the gas-phase reaction AsMe2(NHtBu) → AsMe2 + NHtBu was studied in ωB97M-V//PBE0-D3(BJ) (remark: not checked against measurements), where its bond strength as the dissociation enthalpy at T = 298 K equals 264.9 kJ/mol, its ΔG (298 K, 1 bar) equals 208 kJ/mol, its ΔG (500 K, 1 bar) equals 168 kJ/mol and its ΔG (700 K, 1 bar) equals 128 kJ/mol.
Within scalar-relativistic CCSD(T), a free pair of neutral silver and cesium atoms (lowest state found, head-on (180° c.m. scattering), c.m. energies) (remark: not checked against measurements) is found to have a closest-approach distance at 1000 eV of 0.732 Å and a closest-approach distance at 3000 eV of 0.528 Å.